When heavily oxygen-doped 3C-SiC (F-43m, doping concentration 3.0×10²¹ cm⁻³, 6.25% Si-site substitution) (host at its undoped r2SCAN lattice constants, regularly spaced neutral dopants with local mm2 symmetry, without spin-orbit effects) is calculated with LAK on r2SCAN geometries (remark: not checked against measurements), the share of the conduction band edge on O is 2.3 % and the spin splitting of the conduction band edge (minority minus majority) is -0.034 eV.